## Zn2BeSTe2 (P63mc)
HSE06 results
electron effective mass m*: 0.20 m_e

## CsRbNa4AsP (C2)
r²SCAN results
electron effective mass m*: 0.15 m_e

## Ge2SeTe (Pmc21)
r2SCAN+rVV10 results
electron effective mass m*: 0.24 m_e

## CdHg2Zn2S5 (Cm)
PBEsol results
electron effective mass m*: 0.08 m_e